Calculated properties

Crystal	System	Method	Remark	Result
unsupported 8-cation-layer HfO2 (011) slab cleaved from the monoclinic P21/c phase	ε_xx = ε_yy = -1.5%, clean slab	r2SCAN+rVV10	the same calculation in HSE06 missed its lab check; the k-mesh can miss a band edge	ionization energy from the bulk VBM averaged over both surfaces 7.25 eV
unsupported 6-cation-layer Hf0.5Zr0.5O2 (100) slab cleaved from the monoclinic P21/c phase	alternately stacked Hf and Zr planes, NH replacing O at a coverage of 1 per 27 Å² cell on each face	r2SCAN+rVV10	not checked against measurements; sensitive to the arrangement of H; the k-mesh can miss a band edge	IP (average of both sides) 6.21 eV; mean electron affinity of the two faces 2.02 eV; calculated bandgap energy (counting any surface states) 4.18 eV